DFT results

rev-vdW-DF2+U predicts that Al2O6SrTi (space group No. 155) has a calculated min. direct gap of 2.058 eV.
PET-OMat-S (machine-learned potential) predicts that ZrSn3S8 (space group R-3m) has a volume of 24 A^3/atom.
MS2 predicts that ReS4V (space group No. 187) has an average DOS within approximately ±0.2 eV of the Fermi level of 0.853 states/eV per atom.
PBE+D3(BJ) gives Ga2In2SSe3 (space group No. 156) a volume of 26 A^3/atom.
DFT (r2SCAN) gives N2OSiTi (space group No. 9) a shortest center-to-vertex distance in the Ti coordination polyhedron of 1.819 angstrom and a longest Ti bond length in the first coordination shell of 1.932 angstrom.
DFT (r2SCAN) gives BaHfO6Sc2 (space group No. 155) an effective mass of electrons of 0.54 m0.
PET-OMAD-S (machine-learned potential) predicts that orthorhombic PtSi (under uniaxial strain of -0.8% in the [001] direction) has an E_strained − E_unstrained of 0.562 meV per atom and a stress along the uniaxial loading direction (positive for tension) of -1.564 GPa.
Stillinger-Weber (force field) predicts that SSeZn2 (space group No. 156) has a GH of 30.43 GPa, a Young's modulus E in the Hill approximation of 81.17 GPa, a C11 of 124.1 GPa, a C12 of 61.80 GPa, a C13 of 57.82 GPa and a C33 of 128.7 GPa.
MEAM (force field) predicts that rock-salt TiN (space group Fm-3m) (+1% uniaxial strain along [111]) has an E_strained − E_unstrained of 1.149 meV per atom and a stress along the uniaxial loading direction (positive for tension) of 3.893 GPa.
DFT (r2SCAN) gives RuB2-type B2Os (at a pressure of 12 GPa) a longest B bond length in the first coordination shell of 1.880 angstrom and a ΔV/V of -3.387 %.
HSE06@PBE gives Cd3Te4Zn (space group No. 8) ((001) plane strained biaxially by +1.5%) a calculated min. direct gap of 1.338 eV.
DFT (PBE) gives a 2D sheet of PbTe2Zn (biaxial in-plane strain ε = +0.5%) a valence band maximum below the vacuum level of 5.5 eV.